Crystal & Space group & Theory & Result \\
\hline
ScHfSn4 & Amm2 & DFT (r2SCAN) & distance between nearest tin atoms 2.94 Å; minimum Sc–Sn interatomic distance 3.01 Å; minimum Hf–Sn interatomic distance 3.02 Å \\
ErCu(TeO3)2Cl & P21/c & DFT (r2SCAN) & minimum Te–O interatomic distance 1.87 Å; minimum Cu–O interatomic distance 1.90 Å; minimum Er–O interatomic distance 2.28 Å; minimum Cu–Cl interatomic distance 2.75 Å \\
BaCu4As2 & R-3m & DFT (r2SCAN) & minimum Cu–As interatomic distance 2.43 Å; minimum Ba–As interatomic distance 3.29 Å \\
C19H12ClN5O2S & P-1 & r2SCAN+rVV10 & minimum C–H interatomic distance 1.08 Å; minimum C–N interatomic distance 1.29 Å; minimum C–O interatomic distance 1.36 Å; distance between nearest carbon atoms 1.37 Å; minimum C–S interatomic distance 1.72 Å; minimum C–Cl interatomic distance 1.74 Å \\
KTl2AgF8 & Pmmm & DFT (r2SCAN) & minimum Tl–F interatomic distance 2.29 Å; minimum Ag–F interatomic distance 2.54 Å; minimum K–F interatomic distance 2.59 Å \\
YZnPO & P4/nmm & DFT (r2SCAN) & minimum Y–O interatomic distance 2.23 Å; minimum Zn–P interatomic distance 2.46 Å \\
Fr2YbAgCl6 & Fm-3m & r2SCAN+rVV10 & minimum Yb–Cl interatomic distance 2.60 Å; minimum Ag–Cl interatomic distance 2.69 Å; minimum Fr–Cl interatomic distance 3.74 Å \\
Fr2AgFeF6 & Fm-3m & r2SCAN+U & minimum Fe–F interatomic distance 1.96 Å; minimum Ag–F interatomic distance 2.51 Å; minimum Fr–F interatomic distance 3.18 Å \\